Calculated properties

free-standing (100) nanosheet of β-Ga2O3 (C2/m) containing 6 layers of cations, p(2×1), bare surfaces, 1 Sc_Ga per 35 Å² cell in the first subsurface cation layer, hkl on a = 12.2, b = 3.0, c = 5.8 Å / r2SCAN+rVV10 (remark: not checked against measurements) / average ECN of Sc: 5.8 / mean Sc–ligand bond length: 2.078 Å / average Bader charge on the scandium atoms: 2.12 e / mean change of the bond vectors well away from the dopants: 0.00 Å
freestanding rutile-type TiO2 (P42/mnm) nanosheet with (110) faces and a thickness of 6 cation layers, Sc-doped on Ti sites in a 2×1 cell, 2 Sc and 1 O vacancy per 38 Å² cell, bare, dopants in the middle layers / r2SCAN+rVV10 (remark: not checked against measurements) / average ECN of Sc: 5.65 / mean Sc–ligand bond length: 2.083 Å / average Bader charge on the scandium atoms: 2.12 e / d_min(Sc–Sc): 4.34 Å / shortest Sc–V_O distance: 3.44 Å / mean change of the bond vectors well away from the dopants: 0.03 Å
a free-standing (101) film of 6 cation layers cut from tetragonal (P42/nmc) ZrO2, indexed on a 3.6 × 3.6 × 5.2 Å cell, bare, doped with 2 Sc for Zr and 1 O vacancy per 45 Å² cell, dopants in the outermost cation layer / r2SCAN+rVV10 (remark: not checked against measurements) / average ECN of Sc: 5.45 / mean Sc–ligand bond length: 2.138 Å / average Bader charge on the scandium atoms: 2.12 e / d_min(Sc–Sc): 3.41 Å / shortest Sc–V_O distance: 2.18 Å / mean change of the bond vectors well away from the dopants: 0.01 Å